{"compound": "cubic V-Mn-Tl compound VMn2Tl", "space_group": "Fm-3m", "method": "DFT (r2SCAN)", "remark": "doubtful", "elastic Debye temperature [K]": 225.9}
{"compound": "cubic CsF (cesium fluoride)", "space_group": "F-43m", "method": "PET-OMat-S+D3(BJ) (machine-learned potential)", "elastic Debye temperature [K]": 77.84, "expt.": "CsF (Fm-3m): Debye temperature 245 K"}
{"compound": "tetragonal B2SbAs", "space_group": "P-4m2", "method": "DFT (PBEsol)", "elastic Debye temperature [K]": 549.1}
{"compound": "SrCaZr2O6", "space_group": "Imm2", "method": "rigid-ion Morse (force field)", "elastic Debye temperature [K]": 589.3}
{"compound": "GeSi3", "space_group": "Cmcm", "method": "GFN1-xTB (tight binding)", "elastic Debye temperature [K]": 449.6}
{"compound": "CaF2", "space_group": "Pnnm", "method": "DFT (PBEsol)", "elastic Debye temperature [K]": 392.7, "expt.": "CaF2 (Fm-3m): Debye temperature 470 K (calorimetric, Debye fit near T = 0.3 theta)"}
{"compound": "GaTaC2", "space_group": "R3m", "method": "DFT (PBE)", "elastic Debye temperature [K]": 389.8}
{"compound": "orthorhombic ordered Zn0.8Hg0.2Te", "space_group": "Imm2", "method": "DFT-LDA", "elastic Debye temperature [K]": 208.5}
{"compound": "tetragonal YSc2InN4 (yttrium scandium indium nitride)", "space_group": "P4/mmm", "method": "DFT (PBE)", "elastic Debye temperature [K]": 636.3}
{"compound": "hexagonal NbP (niobium phosphide)", "space_group": "P63/mmc", "system": "initial structure: NiAs type", "method": "PET-OMat-S (machine-learned potential)", "elastic Debye temperature [K]": 526.6}
{"compound": "monoclinic GaIn2Sb2As", "space_group": "Cm", "method": "PET-MAD-S 1.6 (machine-learned potential)", "elastic Debye temperature [K]": 226.8}
{"compound": "Cd2SeTe", "space_group": "P-4m2", "method": "PET-MAD-S 1.6+D3(BJ) (machine-learned potential)", "elastic Debye temperature [K]": 163.4}
{"compound": "orthorhombic In2AlN3 (indium aluminum nitride)", "space_group": "Immm", "method": "DFT (r2SCAN)", "elastic Debye temperature [K]": 607.4}
{"compound": "orthorhombic Ga4PAs2Sb", "space_group": "Pmm2", "method": "MACE-MPA-0 (machine-learned potential)", "elastic Debye temperature [K]": 294.4}
{"compound": "orthorhombic ordered Sn0.5Si0.5O2", "space_group": "Cmmm", "method": "DFT (PBEsol)", "elastic Debye temperature [K]": 721.7}
{"compound": "orthorhombic GaAl3Sb2As2", "space_group": "Pmm2", "method": "SevenNet-l3i5 (machine-learned potential)", "elastic Debye temperature [K]": 262.1}
{"compound": "cubic Ru-Fe compound RuFe", "space_group": "Pm-3m", "method": "PET-OMat-S (machine-learned potential)", "elastic Debye temperature [K]": 426.0}
{"compound": "monoclinic ordered Si0.5Sn0.5", "space_group": "C2/m", "method": "PET-OMat-S (machine-learned potential)", "elastic Debye temperature [K]": 304.8}
{"compound": "wurtzite GaP", "space_group": "P63mc", "method": "vdW-DF-C09", "elastic Debye temperature [K]": 419.3, "expt.": "GaP (F-43m): Debye temperature 446 K (300 K)"}
{"compound": "4H hexagonal Ag", "system": "P63/mmc before relaxation", "method": "GFN1-xTB (tight binding)", "elastic Debye temperature [K]": 208.8, "expt.": "Ag (phase not stated): Debye temperature 215 K (35 to 873 K, calorimetric, heat capacity Debye fit)"}
{"compound": "tetragonal CaCuO2 (calcium copper oxide)", "space_group": "P4/mmm", "method": "DFT (PBEsol)", "elastic Debye temperature [K]": 556.8}
{"compound": "orthorhombic RuP2 (ruthenium phosphide)", "space_group": "Pnnm", "system": "in the RuAs2 lattice", "method": "r2SCAN+rVV10", "elastic Debye temperature [K]": 576.8}
{"compound": "orthorhombic GaIn2PAs2", "space_group": "Imm2", "method": "DFT (PBE)", "elastic Debye temperature [K]": 273.7}
{"compound": "CaCuSe2", "space_group": "P4/mmm", "method": "DFT (PBEsol)", "elastic Debye temperature [K]": 220.5}